## In2GaAl3Sb5As [#8]
optB88-vdW results
mixing enthalpy with respect to Cm In2GaAl3Sb6 and Cm In2GaAl3As6: 4.889 meV atom⁻¹

## In2GaAl3Sb2As4 [#8]
LDA results
remark: doubtful: it includes the strain energy of another functional's geometry
mixing enthalpy with respect to Cm In2GaAl3Sb6 and Cm In2GaAl3As6: 9.678 meV atom⁻¹